DFT results

Compound	Symmetry	Functional	Volume [Å³/atom]
Ca3La2Ni7	R3m	r²SCAN+rVV10	22.4